{"compound": "β-Si3N4", "space_group": "P63/m", "system": "Pd on Si's site, charge -1, spin 3/2, about Cs symmetry, nucleus: N with 2 Si at 1.66 to 1.67 Å and 1 Pd at 2.01 Å, 2.01 Å from the atom with the most spin, mean of 2 alike", "method": "HSE06", "remark": "the ground state is unsure", "isotropic ¹⁴N hyperfine coupling a [MHz]": 10.5, "axial ¹⁴N hyperfine coupling b (A∥ = a + 2b) [MHz]": 3.18, "quadrupole coupling eQVzz/h of ¹⁴N [MHz]": -2.17, "field-gradient asymmetry η": 0.58, "net spin on the atom (in its Voronoi cell) [electrons]": 0.251, "net s spin on the atom (in its PAW sphere) [electrons]": 0.013}
{"compound": "aqueous cleavage of the Si-C bond of Si(OH)F2-CH2SiH3 (a cluster model of SiC or SiCO) by water (helped by NH3)", "system": "plus 3 explicit H2O, etchant conc. 1 M, proceeding associatively", "method": "ωB97M-V/SMD//B3LYP-D4", "remark": "this method missed its lab check", "electronic energy of the reactant complex relative to the separated reactants [kJ/mol]": -60.7, "electronic energy of the first transition state relative to the separated reactants (Si-O forms and H transfer) [kJ/mol]": -21.2, "electronic energy of the intermediate relative to the separated reactants (adduct) [kJ/mol]": -82.6, "electronic energy of the second transition state relative to the separated reactants (Si-C breaks and H transfer) [kJ/mol]": 68.0, "electronic energy of the product complex relative to the separated reactants [kJ/mol]": -163.7}
{"compound": "interstitial chlorine in a monoclinic HfO2(001) stack between Ti3AlC(001) electrodes", "system": "1.9 angstrom from the electrode's outer atomic plane at interface no. 1, 7.5×10¹³ per square centimetre", "method": "LAK", "remark": "one site in one model", "number of Bader electrons that the electrode gains from the defect": -0.67, "Bader charge of the Cl atom [e]": -0.91}
{"compound": "amorphous InGaZnO_x (In/Ga/Zn molar ratio 2/3/1)", "system": "O atom (neighbours Ga at 1.86 Å (which has 4 O), In at 2.12 Å (6 O), In at 2.30 Å (6 O), Zn at 2.39 Å (5 O)), pristine structure from quench run 4, 1 eV line broadening, absolute energy scale set by the measured peak of ZnO", "method": "r²SCAN with a full core hole", "remark": "not checked against measurements; a learned potential made the glass", "peak cross-section of the O K-edge absorption (1st of 4 peaks) [Mb]": 0.93, "peak cross-section of the O K-edge absorption (2nd of 4 peaks) [Mb]": 0.87, "peak cross-section of the O K-edge absorption (3rd of 4 peaks) [Mb]": 0.95, "peak cross-section of the O K-edge absorption (4th of 4 peaks) [Mb]": 0.35}
{"compound": "In-Ga-O in the amorphous phase (In:Ga at. ratio 2:1)", "system": "O atom (neighbours In at 2.09 Å (which has 5 O), In at 2.10 Å (5 O), In at 2.23 Å (6 O); 2.7 Å from the defect) at an O vacancy holding one H (charge +1; as H on metal; the missing O was bonded to 2 In and 1 Ga; nearest metals Ga at 2.0 Å, In at 2.1 Å, In at 2.2 Å, In at 3.4 Å and In at 3.6 Å)", "method": "LAK ΔSCF on r²SCAN geometries", "remark": "not checked against measurements; a learned potential made the glass; includes a lasting rearrangement of the glass; without the cell's charged background, about 0.2 eV higher per unit of positive charge", "core-level O 1s binding-energy shift (relative to its element's mean in the defect-free film) [eV]": -0.25}
{"compound": "H-covered Si(111)", "system": "reaction SnCl2(g) + H* → SnHCl2* (insertion in a surface bond) at a surface Si atom, 1.15 nm² cell", "method": "transition-state theory on rev-vdW-DF2//r²SCAN+rVV10", "remark": "not checked against measurements", "log10 of the rate of crossing the barrier in s⁻¹ (from the gas at 1 Torr, per free site, 400 °C)": -6.5, "log10 of the rate of crossing the barrier in s⁻¹ (from the gas at 1 Torr, per free site, 600 °C)": -4.7, "log10 of the rate of crossing the barrier in s⁻¹ (from the gas at 1 Torr, per free site, 800 °C)": -3.5, "log10 of the rate of crossing the barrier in s⁻¹ (from the gas at 1 Torr, per free site, 1000 °C)": -2.6, "log10 of the rate constant of crossing the barrier in s⁻¹ (from the adsorbed state, 400 °C)": 1.5, "log10 of the rate constant of crossing the barrier in s⁻¹ (from the adsorbed state, 600 °C)": 3.9}
{"compound": "hydroxyl-terminated wurtzite ZnO(0001) with bridging OH at a surface density of 5.6 nm⁻²", "system": "Ti atom (in C9H21O3Ti; bonded to 3 O, and to 2 O of the surface) of the adsorbed product of the step O-H* + Ti(OiPr)4 → O-Ti(OiPr)3* + iPrOH, θ = 0.92 nm⁻²", "method": "r²SCAN+rVV10", "remark": "the slab has an unscreened polarization field; the product may have lower forms", "shortest bond length Ti-O [Å]": 1.88, "longest bond length Ti-O [Å]": 2.04, "shortest bond length Ti-O (to the surface) [Å]": 1.72, "longest bond length Ti-O (to the surface) [Å]": 2.12, "height above the adsorbate-free surface's top heavy atom [Å]": 1.6}
{"compound": "reaction Mo(CH2CHCH2)Cp(CO)2* + H* → MoCp(CO)2* + CH3CHCH2* on Mo(321)", "method": "harmonic transition-state theory on rev-vdW-DF2", "remark": "this method missed its lab check on barriers; the saddle is only one stage's, and another may be higher; the barrier may be far too high, as the path may not begin at the reactant's lowest pose; DFT didn't follow the whole path", "log10 of the backward rate constant in s⁻¹ (300 °C, per site at unit coverages)": -1.2}